Computed values

formula, system, functional, remark, result
Ge(100)-(2×1):H with one H per dimer atom, "etch step (*Ge)2(*GeH)Ge• + C2F6(g) → (*Ge)2(*GeH)GeF + CF3(CF2)(g) (the dangling bond taking F from C2F6), simulation cell of 1.28 nm²", r2SCAN+rVV10, "its k-points omit Γ, so the gap may be too wide", "lowest unoccupied eigenvalue of the reacted slab, referenced to the vacuum level, with no gas-phase products present -3.83 eV"
OH-terminated amorphous InGaZnO4 (6.9 OH nm⁻²), "reaction O-H* + InMe2(dmp) → O-InMe(dmp)* + CH4 (first ligand exchange; dmp = 3-dimethylaminopropyl), in-plane supercell area of 1.16 nm²", HSE06-D3(BJ)//r2SCAN+rVV10, one patch of a glass that a learned potential made, vacuum-aligned lowest empty level of the slab after reaction and purge of any gaseous product -3.13 eV
"Si0.5Ge0.5(100)-(2×1), with one H on each dimer atom", "etch step (*Ge)2(*SiH)Ge• + SF6(g) → (*Ge)2(*SiH)GeF + SF5(g) (the dangling bond taking F from SF6), 1.22 nm² cell", HSE06-D3(BJ)//r2SCAN+rVV10, "its k-points omit Γ, so the gap may be too wide; one random arrangement of the alloy", "lowest unoccupied eigenvalue of the reacted slab, referenced to the vacuum level, with no gas-phase products present -3.56 eV"
(101) surface of α-cristobalite SiO2 with 4.9 Q³ silanols per nm², "reaction O-Ta(NMe2)4* + H2O + H2O → O-Ta(NMe2)3(OH)* + HNMe2 + H2O (co-reactant's ligand exchange; following O-H* + Ta(NMe2)5 → O-Ta(NMe2)4* + HNMe2; the grafted Ta is bonded to one O of the surface), in-plane supercell area of 1.63 nm²", HSE06-D3(BJ)//r2SCAN+rVV10, -, vacuum-aligned lowest empty level of the slab after reaction and purge of any gaseous product -1.15 eV
Si(100)-(2×1):H (one H per dimer atom), "reaction Si-H* + AlMe3 → Si-Me* + AlHMe2 (ligand's swap with surface hydrogen), in-plane supercell area of 1.18 nm²", r2SCAN+rVV10, "its k-points omit Γ, so the gap may be too wide", vacuum-aligned lowest empty level of the slab after reaction and purge of any gaseous product -3.40 eV